Computed values

When CeRe2SiC (#63) is calculated with DFT (PBEsol), the log10 of the Kondo temperature TK in K is 3.4, the Kondo-model probability of an empty cerium 4f shell is 33 % and the energy-averaged 4f-shell hybridization (−3 eV ≤ E − EF ≤ 0) is 132 meV.
When CeScSb (#139) is calculated with DFT (PBEsol), the log10 of the Kondo temperature TK in K is -0.6, the Kondo-model probability of an empty cerium 4f shell is 1 % and the energy-averaged 4f-shell hybridization (−3 eV ≤ E − EF ≤ 0) is 58 meV.
We ran DFT (PBEsol) on cerium hexaboride (#221) and found that its log10 of the Kondo temperature TK in K is 1.3, its Kondo-model probability of an empty cerium 4f shell is 1 % and its energy-averaged 4f-shell hybridization (−3 eV ≤ E − EF ≤ 0) is 88 meV.